First-principles data

At the r2SCAN level, Mn at the Fe position (10-fold site) in Fe$_6$B$_2$Si (space group #71) (on 1 of 24 sublattice sites) shows a lattice parameter a of 6.662 angstrom, a cell length b of 6.903 angstrom, a cell parameter along the c axis of 7.844 angstrom, a ⟨d⟩ from the doped site to its 10 NNs of 2.471 angstrom and a change in average atomic volume of 0.362 %.

According to r2SCAN, a (010) slab of ordered Cd$_{0.75}$Zn$_{0.25}$S$_{0.75}$Te$_{0.25}$ (space group #8) (d$_{slab}$ = 10.3 Å) has a surface energy per unit area of 0.26 J/m2.

At the TM level, a neutral missing Se atom (site 1 of 4) in ordered In$_{0.25}$Ga$_{0.75}$Se (space group #25) (supercell size: 32 atoms, reference: pure elements) (remark: doubtful: it includes the strain energy of another functional's geometry) shows a formation energy of 3.16 eV.

At the r2SCAN level, a neutral missing Al atom (2-fold site) in CoAl$_5$ (space group #140) (24-atom supercell) shows a density of states N(E) averaged over approximately E$_F$ ± 0.4 eV of 0.387 states/eV per atom.

At the HSE06 level, a (010) slab of Ta$_3$Al (space group #63) (d$_{slab}$ = 4.7 Å) shows a workfunction of 4.55 eV.

At the PBEsol level, Mg2Cd2Se3Te (space group R3m) shows a directional harmonic mean hole mass ⟨1/m$_h$*⟩⁻¹ of 0.284 m_e, a Hill-averaged shear modulus G$_H$ of 14.37 GPa, a Young's modulus (Voigt–Reuss–Hill average) of 39.03 GPa, an elastic stiffness c11 of 70.91 GPa and an elastic stiffness c12 of 36.69 GPa.

According to PBEsol, the (10-10) surface of CsMnBr3 (space group P63/mmc) (13.1 Å film) (remark: not the ground state) has a net spin moment of 1.00 μB/atom.

At the SCAN+rVV10 level, Sr2NiF6 (space group P-3m1) shows a ΔH$_f$ of -3.63 eV atom⁻¹.

At the r2SCAN level, ordered Mg$_{0.5}$Cd$_{0.5}$Se$_{0.5}$Te$_{0.5}$ (space group #24) shows a lattice parameter a of 6.274 angstrom, a cell length b of 6.279 angstrom and a cell parameter along the c axis of 12.53 angstrom.

According to r²SCAN+SOC, a (11$\bar{2}$0) slab of CaCuSb (space group #194) (d$_{slab}$ = 6.6 Å) has an ionisation energy of 4.29 eV.

At the r2SCAN level, a neutral missing Ti atom (site 2 of 3) in MnTi$_3$C$_2$As$_2$ (space group #156) (32-atom supercell) shows an average outward breathing displacement of the defect's nearest neighbours of 0.113 angstrom and a greatest distance moved by any host atom of 0.113 angstrom.

At the LDA level, a (100) slab of CaZn$_2$AlSi (space group #44) (d$_{slab}$ = 12.0 Å) (remark: doubtful: it includes the strain energy of another functional's geometry) shows a surface energy per unit area of 1.20 J/m2.

According to r2SCAN, a (0001) slab of Zr$_3$N$_2$ (space group #167) (d$_{slab}$ = 10.4 Å) has a nearest-neighbor distance averaged over all atoms of 2.179 angstrom, a height difference between the highest and lowest nuclei in the film of 9.546 angstrom and a shortest nearest-neighbor distance of 2.051 angstrom.

At the HSE06 level, ordered Ga$_{0.8}$Al$_{0.2}$P$_{0.4}$As$_{0.6}$ (space group #44) shows a lattice parameter a of 3.959 angstrom, a cell length b of 3.959 angstrom and a cell parameter along the c axis of 27.95 angstrom.

According to HSE06+D3(BJ), the Nb_Ta defect (next to 3 S and 3 Se) in Hf2Ta2SSe7 (space group P3m1) (1 in 6) (remark: doubtful: it includes the strain energy of another functional's geometry) has a substitution energy E$_{sub}$ of -0.02 eV.

According to HSE06+D3, a sheet of Sb2STe2 (space group Pm) (1 layer) (remark: doubtful) has an electron affinity χ of 4.39 eV.

According to HSE06, Sc$_6$CuAuAl$_4$ (space group #139) (remark: doubtful: the cell and its end members may not have kept one structure) has a Sc$_3$CuAl$_2$–Sc$_3$AuAl$_2$ mixing energy (P4/mmm endmembers as reference) of -3.794 meV atom⁻¹.

According to HSE06, In at the Au position (site 3 of 4) in Au$_4$Ga$_3$Sb$_3$ (space group #156) (on 1 of 12 sublattice sites) has a density of states N(E) averaged over approximately E$_F$ ± 0.4 eV of 0.320 states/eV per atom.

According to r2SCAN, Nb$_2$CoSi$_2$ (space group #12) has a lattice parameter a of 9.686 angstrom, a cell length b of 3.658 angstrom, a cell parameter along the c axis of 9.089 angstrom, a ρ of 7.091 g/cc, a nearest-neighbor distance averaged over all atoms of 2.375 angstrom and a ∠(a, c) of the conventional cell of 118.9 degrees.

According to r2SCAN, a neutral missing La atom (site 2 of 2) in La$_8$Ge$_5$As (space group #82) (supercell size: 28 atoms, reference: pure elements) has a formation energy of 2.75 eV.

According to MACE-MPA-0 (machine-learned potential), a neutral missing Ni atom in NiGeP$_3$ (space group #9) (supercell size: 30 atoms, reference: pure elements) has a formation energy of 1.96 eV.

At the r2SCAN level, Ir at the Co position (next to 9 Co and 3 Ni) in Co$_4$Pd$_2$Ni (space group #160) (6.25% Ir substitution) shows a density of states N(E) averaged over approximately E$_F$ ± 0.4 eV of 0.941 states/eV per atom, a DOS spin polarization near E$_F$ of -66.99 %, a total magnetization of the cell of 34.52 Bohr magnetons and a largest local spin magnetic moment μ$_{spin}$ of 2.041 Bohr magnetons.

According to PET-MAD-S 1.6 (machine-learned potential), a (110) slab of Rh$_2$ZnGe (space group #225) (d$_{slab}$ = 8.4 Å) has a surface energy per unit area of 1.41 J/m2.

According to OFR2, As at the Al position in γ-TiAl (space group #123) (4.17% As substitution) has a density of states N(E) averaged over approximately E$_F$ ± 0.4 eV of 0.820 states/eV per atom.

According to r2SCAN, a (110) slab of TiHfCN (space group #123) (d$_{slab}$ = 4.4 Å) has a nearest-neighbor distance averaged over all atoms of 2.128 angstrom, a height difference between the highest and lowest nuclei in the film of 2.383 angstrom and a shortest nearest-neighbor distance of 2.115 angstrom.

At the HSE06 level, β-SrHfS$_3$ shows a volume per atom of 23.3 Å3/atom.

At the r2SCAN level, P at the As position in IrAs$_3$ (space group #204) (on 1 of 24 sublattice sites) shows a lattice parameter a of 8.495 angstrom, a ⟨d⟩ from the doped site to its 4 NNs of 2.425 angstrom and a change in average atomic volume of -0.659 %.

At the HSE06 level, LiSrBi (space group #129) shows a calculated electronic band gap of 1.16 eV.

At the PBEsol level, a (100) slab of BaMgAsH (space group #129) (d$_{slab}$ = 11.0 Å) shows an electron affinity χ of 2.44 eV.

At the PBEsol level, a (010) slab of NiCuAl (space group #63) (d$_{slab}$ = 17.6 Å) shows a workfunction of 4.74 eV.

At the r2SCAN level, a neutral Pt-on-Pd antisite in Pt2PdAl (space group P4/mbm) (32-atom cell) shows an average outward breathing displacement of the defect's nearest neighbours of -0.004 angstrom and a greatest distance moved by any host atom of 0.023 angstrom.

According to optB88-vdW, TiAl2 (space group Cmmm) has a density of states N(E) averaged over approximately E$_F$ ± 0.4 eV of 0.484 states/eV per atom.